Computed values

At the PBEsol+D3(BJ) level, monoclinic In₃SbS₂Se₄ (No. 8) (remark: doubtful: it includes the strain energy of another functional's geometry) shows a formation energy of -0.47 eV per atom. At the PBEsol level, cubic ZrCoBi (No. 216) (-1% uniaxial strain along [001]) shows a volume of 19.2 Å³ per atom. At the r2SCAN+rVV10 level, TiNbSi4 (Amm2) shows a density of states within about 0.2 eV of the Fermi level of 0.394 states/eV per atom. At the LDA level, HfPtSe4 (P21/m) shows a formation energy of -0.83 eV per atom. At the PBE level, monoclinic ordered GeS₀.₂Se₀.₂Te₀.₆ (No. 8) (+2% uniaxial strain along [010]) shows a theoretical band gap of 0.49 eV. At the r2SCAN+D3(BJ)-ATM level, trigonal TlGaSSe (No. 156) (remark: doubtful: the gap is so narrow that the bands may be inverted) shows an electron effective mass of 0.07 electron masses. According to mBJ, monoclinic ordered Sn₀.₅Si₀.₅O₂ (No. 5) (-2.4% biaxial strain in the (010) plane) has a theoretical smallest direct gap of 4.599 eV. According to LDA, orthorhombic V₂PBr (No. 38) (remark: doubtful: it includes the strain energy of another functional's geometry) has a formation energy of -0.40 eV per atom.